Computed values

* Ti(CH$_{3}$CH(CH$_{2}$)O) surface species on Ti$_{5}$Si$_{3}$(0001) whose outermost layer consists of Si and Ti atoms: rev-vdW-DF2 d(Ti–O) in the adsorbate 2.01 Å, d(C–O) in the adsorbate 1.45 Å